Computed values

| Crystal | Symmetry | Case | Theory | Remark | N(E) within ~0.4 eV of EF [states/eV per atom] | Spin polarization around the Fermi energy [%] | Largest local magnetic moment (spin contribution) [μB] |
|---|---|---|---|---|---|---|---|
| Fe4MnCoPt2 | P-6m2 | 1 + 1 superlattice | optB88-vdW | doubtful | 1.255 | -35.73 | 2.683 |